DFT results

A loss peak (mostly the O-H stretch of weakly hydrogen-bonded OH bonded to Si) in the infrared difference spectrum (after less before, reacting groups only, field normal to the surface, 20 cm-1 line width) of the step O-H* + SiH3(NiPr2) → O-SiH3* + HNiPr2 on Q³ α-cristobalite SiO2(101) surface (4.9 SiOH nm⁻²) (cell area 1.6 nm²) was studied in r2SCAN+rVV10 (remark: not checked against measurements; the product may have lower forms), where its per-cell reduction in infrared intensity IIR, from peak height as a single-line equivalent equals 18 km/mol.
The reaction HfCp2Me2 → C12H15Hf* + H* (by C-H scission; HfCp2Me2 = bis(cyclopentadienyl)dimethylhafnium) at a full inhibitor layer of pyridine (bound by pyridine → pyridine*; 2.5 per nm²), less one molecule per cell, on pristine Ru(0001) (1.57 nm² supercell) was studied in r2SCAN+rVV10, where its Bader charge on the reacting Ru atom in the transition state equals 0.05 e, its Bader charge on the reacting C atom in the transition state equals -0.33 e and its Bader charge on the reacting H atom in the transition state equals -0.03 e.
Within DFT-r2SCAN, an O atom (bonded to 2 In and 1 Zn; to 3 In and 1 Zn without the defect; 3.00 Å from the defect) at an O vacancy (charge +2; the missing O was bonded to 2 In and 1 Zn; nearest metals Zn at 2.8 Å, In at 2.9 Å, Zn at 3.2 Å, In at 3.3 Å and Ga at 3.6 Å) in low-density amorphous InGaZnO4 (5.53 g/cm³) (remark: such values missed their lab check; a learned potential made the glass) is found to have a C_Q (e²qQ/h) of ¹⁷O of 4.71 MHz and an EFG tensor asymmetry of 0.26.
Within ωB97M-V//r2SCAN+rVV10, Mo(C6H6)2 adsorbed on OH-terminated amorphous HfO2 (6.7 OH nm⁻²) (1.19 nm² supercell) (remark: not checked against measurements; a structure isn't fully relaxed; one patch of a glass that a learned potential made) is found to have a molecular adsorption energy (negative if bound) of -1.28 eV.